Calculated properties

| Crystal | Space group | System | Method | Result |
|---|---|---|---|---|
| Bi2 Ge1 Se2 Te2 | - | sheet | rVV10 | mean distance to the nearest neighbour 2.930 Å; height between the outermost atoms 11.48 Å; lattice constant a 4.261 Å; lattice constant b 7.367 Å; mean distance from the Bi site to its 6 nearest neighbours 3.146 Å |
| F1 Rb1 | Fm3̄m, no. 225 | keeping the CsF lattice | PBE | mean distance to the nearest neighbour 3.056 Å; mean distance from the Rb site to its 6 nearest neighbours 3.056 Å |
| Bi1 Ge1 S4 Sb1 | - | sheet | PBEsol | mean distance to the nearest neighbour 2.656 Å; height between the outermost atoms 9.877 Å; lattice constant a 3.851 Å; mean distance from the S site to its first shell of neighbours 2.778 Å |
| h-TiAl₂ | - | +2% uniaxial deformation along [010], cell otherwise fixed | PBE | mean distance to the nearest neighbour 2.752 Å; shortest distance from Al to its first shell of neighbours 2.735 Å; longest distance from Al to its first shell of neighbours 2.937 Å |
| Ru1 S1 Te1 | Cm, no. 8 | +2% (001) biaxial strain, out-of-plane dimension fixed | PBEsol | mean distance to the nearest neighbour 2.423 Å; shortest distance from Te to its first shell of neighbours 2.564 Å; longest distance from Te to its first shell of neighbours 2.898 Å |
| Au1 Ga1 S2 | P6̄m2, no. 187 | keeping the TlGaS₂ lattice | PBE+D3(BJ) | mean distance to the nearest neighbour 2.353 Å; mean distance from the Au site to its 4 nearest neighbours 2.462 Å |
| I1 Mg1 P1 Zn1 | - | sheet, uniaxial strain of +3% in the sheet plane, transverse to the shortest primitive vector, no Poisson relaxation | LDA | mean distance to the nearest neighbour 2.483 Å; height between the outermost atoms 4.017 Å; shortest distance from I to its first shell of neighbours 2.854 Å; longest distance from I to its first shell of neighbours 2.865 Å |
| Ti4ZnSnN2 | P-6m2 | +1% biaxial strain in the (0001) plane, other dimensions held | LDA | mean distance to the nearest neighbour 2.257 Å; shortest distance from N to its first shell of neighbours 2.058 Å; longest distance from N to its first shell of neighbours 2.083 Å |
| Pb6 Se1 Te5 | P2/m, no. 10 | [100], [001] shear strain component = +1.5% | PBEsol | mean distance to the nearest neighbour 3.148 Å; shortest distance from Se to its first shell of neighbours 3.075 Å; longest distance from Se to its first shell of neighbours 3.115 Å |
| S1 Se6 Sn4 Te1 | Pm, no. 6 | keeping the Mo₄SSe₆Te lattice | PBE+D3(BJ) | mean distance to the nearest neighbour 2.578 Å; mean distance from the Sn site to its 6 nearest neighbours 2.836 Å |
| Hf1 S1 Se1 | - | sheet, in-plane εxx = εyy = +1.5% | LDA | mean distance to the nearest neighbour 2.562 Å; height between the outermost atoms 2.945 Å; shortest distance from Hf to its first shell of neighbours 2.517 Å; longest distance from Hf to its first shell of neighbours 2.651 Å |
| Gd1 Sc1 Si4 | I4̄m2, no. 119 | keeping the GdYSi₄ lattice | PBEsol | mean distance to the nearest neighbour 2.558 Å; mean distance from the Sc site to its 12 nearest neighbours 3.049 Å |
| As1 Lu1 Sb1 | C2, no. 5 | +3% uniaxial deformation along [010], cell otherwise fixed | PBEsol | mean distance to the nearest neighbour 2.845 Å; shortest distance from As to its first shell of neighbours 2.677 Å; longest distance from As to its first shell of neighbours 3.264 Å |
| ZrO2 | P42/nmc | +2.25% shear strain between [110] and [001] | PBEsol | mean distance to the nearest neighbour 2.071 Å; shortest distance from O to its first shell of neighbours 2.071 Å; longest distance from O to its first shell of neighbours 2.075 Å |
| ordered Sn₀.₂₅Si₀.₇₅ | Cm, no. 8 | keeping the GeSi₃ lattice | PBEsol | mean distance to the nearest neighbour 2.330 Å; mean distance from the Sn site to its 4 nearest neighbours 2.508 Å |
| Ag1 Ga2 Li1 | Fm3̄m, no. 225 | keeping the LiPdGa₂ lattice | PBEsol | mean distance to the nearest neighbour 2.635 Å; mean distance from the Ag site to its 8 nearest neighbours 2.635 Å |